FeRuAg2O8 in I-4, #82 by r2SCAN meta-GGA -> electronic density of states near the Fermi level (within about 0.4 eV) 0.237 states/eV per atom, near-EF spin polarization 23.73 %, maximum site-projected spin moment 1.270 μ_B
SrCrO2 in P4/mmm, #123, +2% equibiaxial strain in (100) by PBEsol+U -> magnetization M 0.00 μ_B/atom